Q: What does harmonic transition-state theory on optB88-vdW//rev-vdW-DF2 give for CHCC_ads → CH_ads + C2_ads on ScSi(010) (Sc/Si-term., c < a < b) (remark: the same calculation in rev-vdW-DF2 missed its lab check on barriers)?
A: The log10 of the forward rate coefficient in s⁻¹ at 200 °C is -1.9, the log10 of the forward rate coefficient in s⁻¹ at 300 °C is 0.6, the log10 of the forward rate coefficient in s⁻¹ at 400 °C is 2.4 and the log10 of the reverse reaction rate per site in s⁻¹ at unit coverages and 300 °C is 2.7.

Q: What does harmonic transition-state theory on optB88-vdW//rev-vdW-DF2 give for the reaction Mo(CH2CHCH2)Cp(CO)2* + O* → Mo(CH2CHCH2)Cp(CO)* + CO2* on Mo(321) precovered with 10.8 O per nm² (1.67 nm² surface supercell) (remark: the same calculation in rev-vdW-DF2 missed its lab check on clean surfaces' barriers; an adsorbed state may be short-lived; it may split as it lands; the barrier may be far too high, as the path may not begin at the reactant's lowest pose; the layer rearranges into a higher form than its reference, and a lower one may exist; only an estimate, as no saddle converged; may be too fast, as any rise to the separated fragments isn't counted)?
A: The lg(kf/s⁻¹) at 200 °C, site-normalised, unit coverages is -13.8, the lg(kf/s⁻¹) at 300 °C, site-normalised, unit coverages is -9.4 and the lg(kf/s⁻¹) at 400 °C, site-normalised, unit coverages is -6.2.

Q: What does harmonic transition-state theory on r2SCAN+rVV10//rev-vdW-DF2 give for the reaction CH3CH2I* → CH2CH2I* + H* on Pt(111) (remark: the same calculation in rev-vdW-DF2 missed its lab check on barriers; further bonds break past the saddle)?
A: The log10 of the forward rate coefficient in s⁻¹ at 200 °C is 11.1, the log10 of the forward rate coefficient in s⁻¹ at 300 °C is 11.3, the log10 of the forward rate coefficient in s⁻¹ at 400 °C is 11.5, the log10 of the reverse reaction rate per site in s⁻¹ at unit coverages and 300 °C is 9.1 and the log₁₀ of the surface reaction probability per collision from the gas phase at 300 °C is 0.0.

Task: estimate the harmonic transition-state theory on RPBE//rev-vdW-DF2 result for the Rh(CH2CHCH2)(CO)2* → Rh(CH2CHCH2)(CO)* + CO* step on MnP-type RhSi(011) (setting b < a < c) with Si termination and 12.6 Si atoms nm⁻² of precoverage (1.58 nm² surface supercell) (remark: an adsorbed state may be short-lived; the barrier may be too high, as the path starts above the reactants' lowest state; the search may have missed a lower arrangement of the layer; may be too fast, as any rise to the separated fragments isn't counted).
Answer: log10 of the forward rate coefficient in s⁻¹ at 200 °C -0.5, log10 of the forward rate coefficient in s⁻¹ at 300 °C 1.7 and log10 of the forward rate coefficient in s⁻¹ at 400 °C 3.2

Task: estimate the harmonic transition-state theory on r2SCAN+rVV10//rev-vdW-DF2 result for Si3H8* dissociation to SiH3SiHSiH3* and H* on CH3-precovered (10.3 nm⁻²), Si-terminated C54-TiSi2(111) (1.36 nm² surface supercell) (remark: the same calculation in rev-vdW-DF2 missed its lab check on clean surfaces' barriers; the surface itself rearranges; it may split as it lands; the layer has a lower arrangement that the search missed; the layer rearranges into a lower form than its reference; may include a further rebuilding of the surface; the barrier may be too low, as DFT didn't follow the whole path).
Answer: log10 of the forward rate coefficient in s⁻¹ at 200 °C -5.5, log10 of the forward rate coefficient in s⁻¹ at 300 °C -2.5 and log10 of the forward rate coefficient in s⁻¹ at 400 °C -0.3

Q: What does harmonic transition-state theory on r2SCAN+rVV10//rev-vdW-DF2 give for Al–CH3CH(CH2)CH3 bond cleavage in Al(CH3CH(CH2)CH3)(Cp)*, giving Al(Cp)* and CH3CH(CH2)CH3*, on Al-terminated NiAl(100) (remark: the same calculation in rev-vdW-DF2 missed its lab check on barriers; an adsorbate's ring lies on the surface, and has nearly left its metal)?
A: The log10 of the forward rate coefficient in s⁻¹ at 200 °C is 7.7, the log10 of the forward rate coefficient in s⁻¹ at 300 °C is 8.5, the log10 of the forward rate coefficient in s⁻¹ at 400 °C is 9.1 and the log10 of the reverse reaction rate per site in s⁻¹ at unit coverages and 300 °C is 5.1.

Q: What does harmonic transition-state theory on r2SCAN+rVV10//rev-vdW-DF2 give for the step CH3OH* → CH3O* + H* on TMM-precovered Ru(10-15) (2.2 TMM/nm²) (1.35 nm² cell, tmm: trimethylenemethane) (remark: the same calculation in rev-vdW-DF2 missed its lab check on clean surfaces' barriers; the layer rearranges into a lower form than its reference; the layer has a lower arrangement that the search missed; counts from the reactant's rearranged layer; the top may be too high, as its layer is in a higher form than the reactant's; the search may have missed a lower arrangement of the layer)?
A: The log10 of the forward rate coefficient in s⁻¹ at 200 °C is 8.7, the log10 of the forward rate coefficient in s⁻¹ at 300 °C is 9.4, the log10 of the forward rate coefficient in s⁻¹ at 400 °C is 9.9 and the log10 of the reverse reaction rate per site in s⁻¹ at unit coverages and 300 °C is 0.3.

Task: estimate the harmonic transition-state theory on r2SCAN+rVV10//rev-vdW-DF2 result for the reaction RuCp2* → Ru(Cp)* + (Cp)* on Al/Ru-terminated RuAl(110) (remark: the same calculation in rev-vdW-DF2 missed its lab check on barriers; the path may rise further; only an estimate, as no saddle converged; the slab's lower magnetic state isn't used).
Answer: log10 of the forward rate coefficient in s⁻¹ at 200 °C -5.6, log10 of the forward rate coefficient in s⁻¹ at 300 °C -2.4, log10 of the forward rate coefficient in s⁻¹ at 400 °C -0.2, log10 of the reverse reaction rate per site in s⁻¹ at unit coverages and 300 °C -21.0 and log₁₀ of the surface reaction probability per collision from the gas phase at 300 °C -10.1

Task: estimate the harmonic transition-state theory on r2SCAN+rVV10//rev-vdW-DF2 result for WOF4* → WF4* + O* on H-precovered, Si-terminated tetragonal WSi2(112) (7.2 H/nm²) (1.24 nm² surface supercell) (remark: the same calculation in rev-vdW-DF2 missed its lab check on clean surfaces' barriers; DFT didn't follow the whole path; may be too fast, as any rise to the separated fragments isn't counted).
Answer: log10 of the forward rate coefficient in s⁻¹ at 200 °C 0.5, log10 of the forward rate coefficient in s⁻¹ at 300 °C 2.4, log10 of the forward rate coefficient in s⁻¹ at 400 °C 3.7 and log10 of the unblocked reaction probability per gas-surface encounter at 300 °C (no blocking by the layer) -9.2

Task: estimate the harmonic transition-state theory on optB88-vdW//rev-vdW-DF2 result for the reaction Cu(hfac)2* → Cu(CF3C(O)CC(CF3)O)(hfac)* + H* on Al-terminated θ-CuAl2(001) precovered with 2.7 C2H5 per nm² (1.83 nm² cell, hfac: hexafluoroacetylacetonate) (remark: the same calculation in rev-vdW-DF2 missed its lab check on clean surfaces' barriers; the surface itself rearranges; it may split as it lands; a lower path, on which other bonds change too, may exist; may be too fast, as any rise to the separated fragments isn't counted; further bonds break past the saddle).
Answer: log10 of the forward rate coefficient in s⁻¹ at 200 °C -15.3, log10 of the forward rate coefficient in s⁻¹ at 300 °C -10.3 and log10 of the forward rate coefficient in s⁻¹ at 400 °C -6.8

Task: estimate the harmonic transition-state theory on RPBE//rev-vdW-DF2 result for the reaction Al(N(CH3)2)2(dmap)* → Al(N(CH3)2)(dmap)* + N(CH3)2* on Al-terminated Ni2Al3(10-11) (dmap: 1-dimethylamino-2-propoxide) (remark: the barrier may be far too high, as the path may not begin at the reactant's lowest pose).
Answer: log10 of the forward rate coefficient in s⁻¹ at 200 °C -0.3, log10 of the forward rate coefficient in s⁻¹ at 300 °C 1.9, log10 of the forward rate coefficient in s⁻¹ at 400 °C 3.5, log10 of the reverse reaction rate per site in s⁻¹ at unit coverages and 300 °C -3.7 and log₁₀ of the surface reaction probability per collision from the gas phase at 300 °C -9.8

Q: What does harmonic transition-state theory on rev-vdW-DF2 give for the reaction Ir(MeCp)(cod)* + O* → Ir(cyclo[C(CH2)CHCHCHCH])(cod)* + OH* on Ir(111) precovered with 5.0 O per nm² (1.61 nm² cell, cod: 1,5-cyclooctadiene) (remark: this method missed its lab check on clean surfaces' barriers; may be too fast, as any rise to the separated fragments isn't counted)?
A: The lg(kf/s⁻¹) at 200 °C, site-normalised, unit coverages is -1.3, the lg(kf/s⁻¹) at 300 °C, site-normalised, unit coverages is 1.2 and the lg(kf/s⁻¹) at 400 °C, site-normalised, unit coverages is 2.9.